Computed values

* Ca4 N8 Sc1 Ta3 in R-3m: r2SCAN 3d-projected electron count per Sc site in the occupied bands 1.4, occupied Sc 3d band center relative to the Fermi level -4.18 eV, 5d-projected electron count per Ta site in the occupied bands 2.9, occupied Ta 5d band center relative to the Fermi level -4.94 eV, 2p-projected electron count per N site in the occupied bands 4.4, occupied N 2p band center relative to the Fermi level -4.35 eV